Task: estimate the DFT (r2SCAN) result for HfO2: the (−111) surface of monoclinic HfO2 with 1 C, 1 O and 2 H added, structure 25d48f.
Answer: energy change from the start -1.59 eV

Q: What does DFT (r2SCAN) give for Mg3O6Te (R-3)?
A: The elastic shear modulus is 77 GPa and the modulus of elasticity is 194 GPa.

Q: What does VASP (PBE+U) give for NiO/MgO/Pd(100) under 2% compressive strain?
A: The workfunction is 4.08 eV, the ΔE_ordering is 65.3 meV, the film stress–thickness product is -18.3 N/m and the work of separation (WoS) is 0.624 J/m².

Q: What does hybrid DFT (HSE06) give for BaIn2Te4 (Cccm)?
A: The calculated bandgap energy is 1.66 eV.

Task: estimate the r²SCAN+rVV10 result for B2KNbO6 (R-3).
Answer: ΔEf -2.71 eV per atom

Task: estimate the DFT-PBE result for a Pd3Sr(100) slab (Pm-3m) (alternative slab cut).
Answer: surface energy σ 0.98 J/m²

Q: What does PET-MAD corrected by r²SCAN, by classical dynamics give for CsRbPb2F6 (Pmc21) (element: F, temperature: 800, vacancies: 0) (remark: an upper limit, from simulated cells that differ widely)?
A: The log Dtr (or upper bound) for F in the ideal lattice from DFT-corrected MLIP MD at T = 800 K is -6.43 cm²/s and the log₁₀ of the 800 K F ionic conductivity σ (defect-free lattice, may be an upper limit) is -1.72 log₁₀ of S/cm.

Task: estimate the HSE (25% exact exchange in Si, 33% in Ge) result for Ga-doped Si (10^19.6 cm⁻³) grown at 1200 °C.
Answer: acceptor energy level 0.0513 eV